Simulation summary

compound & symmetry & system & functional & remark & result \\
\hline
In-Zn-O in the amorphous phase (In:Zn at. ratio 1:3) & - & O atom (neighbours Zn at 1.95 Å (which has 4 O), Zn at 2.07 Å (4 O), Zn at 2.08 Å (4 O), In at 2.11 Å (5 O); 2.44 Å from the defect) at an O vacancy (charge 0; the missing O was bonded to 3 In and 1 Zn; nearest metals In at 2.0 Å, In at 2.0 Å, In at 2.7 Å, Zn at 2.7 Å and Zn at 2.9 Å), broadening of 1 eV, energy axis shifted so the ZnO peak matches experiment & r2SCAN with half a core hole & such values missed their lab check; a learned potential made the glass; it may ionize in a larger cell & oxygen K-edge XAS onset (0.25 Mb cross-section threshold) 531.83 eV; O K-edge XAS centroid (528–548 eV) 538.32 eV; O K-edge XANES peak energy (peak 1 of 2) 534.4 eV; O K-edge photoabsorption peak location (no. 2 of 2) 546.0 eV \\
fluorite ceria & - & H_O center & r2SCAN with HSE06 band edges & r2SCAN misplaces the host's 4f levels; a charge may not be stable; the host's gap may be too narrow; this method missed its lab check & ε(3+/+) − E_v 2.37 eV; E_c − ε(3+/+) 1.26 eV \\
wurtzite AlN co-doped with 25% Mg and 25% Zr on the cation sublattice, with the dopants filling adjacent basal planes one after another & - & fully relaxed Al24Mg12Zr12N48 supercell & GGA-PBEsol & the same calculation in r2SCAN+rVV10 missed its lab check & square of the thickness-mode electromechanical coupling factor k_t 10.2 % \\
surface reaction Mo(CO)6(ads) + O(ads) → Mo(CO)5(ads) + CO2(ads) on Mo(110) & - & - & RPBE//rev-vdW-DF2 & this method puts whole depositions too far uphill & energy of reaction with all species adsorbed separately 0.73 eV \\
gas-phase reaction Al(C2H5)I2 → Al(C2H5)I + I & - & - & optB88-vdW//PBE0-D3(BJ) & not checked against measurements & ΔH_rxn at 298 K 319.8 kJ/mol \\
gaseous MgBr⁻ & - & anion of: magnesium monobromide & ωB97M-V//ωB97X-D3(BJ) & - & multiplicity of the electronic ground state 1 \\
gallium nitride & - & Ti_i center & r²SCAN & this charge state isn't settled & QTAIM charge of the Ti atom with the defect in the +1 charge state 1.32 e \\
amorphous In-Ga-Zn oxide (In:Ga:Zn = 3:1:2) & - & O atom (bonded to 1 Ga and 3 Zn; 3.61 Å from the defect) at interstitial H (charge -1; as a hydroxyl; nearest metals In at 2.4 Å, In at 2.5 Å, Ga at 2.6 Å, Zn at 2.7 Å and Zn at 2.8 Å) & HSE06 on r2SCAN geometries & such values missed their lab check; a learned potential made the glass; metals trap two of the electrons, and in HSE06 such forms are almost never as stable as charge +1 & C_Q(¹⁷O) -3.78 MHz \\
SiH(NMe2)3 adsorbed on TiN(111), with a full layer of O in the places of the next N & - & coverage 1.08 per nm², reacted: its Si on 1 O, rearranged, and in the adsorbate 1 Si-H bond opened and 1 N-H bond formed & rev-vdW-DF2 & not checked against measurements; an idealized termination; other products may be lower & reactive adsorption energy relative to the gas-phase molecule (negative = exothermic) -1.91 eV \\
alpha-silicon nitride & - & Ir_Si center, Wyckoff 6c, CN = 4 (N), d_avg = 1.74 Å & G0W0@r2SCAN + r2SCAN relaxation energies & spin-orbit coupling matters here, and is left out; less sure for a partly filled d or f shell; an unsure finite-size correction; the host's gap may be too narrow; not converged with the cell's size; not checked against measurements & ε(3-/4-) − E_v 5.30 eV; ε(4-/5-) − E_v 5.92 eV \\
the aqueous cleavage of the Si-O bond of Si(OH)3-OSiH3 (a cluster model of SiO2) by H2SO4 & - & 3 further explicit waters, etchant at 1 mol/L, its parts already together, associative path & r2SCAN-D4/SMD//B3LYP-D4 & this method missed its lab check & ΔG‡(25 °C, largest rise from reactants or any earlier minimum) 66.5 kJ/mol; decadic logarithm of the Eyring–Polanyi rate per bond in s⁻¹ at 25 °C with the pre-formed etchant complex at 1 mol dm⁻³ 1.1 \\
thermal AB-cycle ALD of WSi2 (A = WOF4, B = SiH2I2) on Si-terminated tetragonal WSi2(112) & - & doses: 10 Pa for 2 s then 100 Pa for 10 s, with 5 s purges & a mean-field microkinetic model on r2SCAN+rVV10//rev-vdW-DF2 (worse than guessing on published processes) & this model missed its lab check; some by-products' volatility is assumed; saturation is unsure, as dense layers rebuild the surface; no growth of WSi2, with solid SiO2 favoured; that may be false, as this functional puts deposition too far uphill; not yet steady & net Si loading per cycle at T = 200 °C -0.0066 atoms/nm²; net W loading per cycle at T = 200 °C 0.0066 atoms/nm²; net Si loading per cycle at T = 300 °C 0.00 atoms/nm²; net W loading per cycle at T = 300 °C 0.025 atoms/nm²; net Si loading per cycle at T = 400 °C 0.015 atoms/nm²; net W loading per cycle at T = 400 °C 0.0076 atoms/nm² \\
surface reaction RhHF5(ads) + H(ads) → RhF5(ads) + H2(ads) on Rh(111) & - & - & optB88-vdW//rev-vdW-DF2 & this method puts whole depositions too far uphill & energy of reaction with all species adsorbed separately -0.35 eV \\
single Cr atom on S-deficient freestanding monolayer 1H-MoS2, one S atom removed from the top surface & - & - & HSE06+rVV10 on r2SCAN+rVV10 geometries & the same calculation in r2SCAN+rVV10 missed its lab check & depth of the deepest binding site below the free-atom energy (positive if bound) 3.01 eV; E_TS − E_free atom for penetration through the sheet 1.45 eV; most favourable site energy, adatom on the perfect sheet taken as zero -1.80 eV; energy change from an adatom on the pristine sheet to the transition state for crossing the sheet 2.67 eV \\
alpha-quartz silica & P3221 & V_Si center, N↑ − N↓ equivalent to 1 μB at q = -3 and 0 μB at q = -4, higher-lying local minimum at q = -3 & r²SCAN & an unsure charge correction; less sure for a partly filled level; such energies were too low in their lab check & vertical photoluminescence energy for electron capture at charge -3 1.52 eV; vertical electron photoionization energy of the defect in charge state -4 3.03 eV; E_em for hole capture at q = -4 (vertical, if radiative) 3.58 eV; vertical photoionization energy for hole emission from charge state -3 5.09 eV \\
gas-phase dissociative ionization e⁻ + IrH(chd) → Ir(chd)⁺ + H + 2 e⁻ & - & chd: 1,3-cyclohexadiene & r2SCAN-D4//ωB97X-D3(BJ) & not checked against measurements & thermochemical threshold at 0 K 9.89 eV \\